Computed values

monoclinic ZrO2 [P21/c], Hf on Zr's site next to N on O's site, charge -1, on the O site with 4 Zr at 2.15 to 2.27 Å by r²SCAN (remark: such values missed their lab check, which had only other elements) => mean initial-state Zr 3d binding energy shift of 2 atoms at 2.6 Å from the defect centre, relative to the pristine crystal -0.50 eV, initial-state ΔBE(Zr 3d) vs. defect-free crystal (single atom at r = 3.0 Å from defect center) -0.51 eV, initial-state ΔBE(Zr 3d) vs. defect-free crystal (single atom at r = 4.7 Å from defect center) -0.24 eV
zircon (ZrSiO4), F-for-O substitution paired with an O vacancy, charge state -1 by r²SCAN (remark: such values missed their lab check, which had only other elements) => initial-state ΔBE(Zr 3d) vs. defect-free crystal (single atom at r = 1.9 Å from defect center) -0.76 eV, initial-state ΔBE(Zr 3d) vs. defect-free crystal (single atom at r = 3.1 Å from defect center) -1.05 eV, initial-state ΔBE(Zr 3d) vs. defect-free crystal (single atom at r = 3.3 Å from defect center) -0.15 eV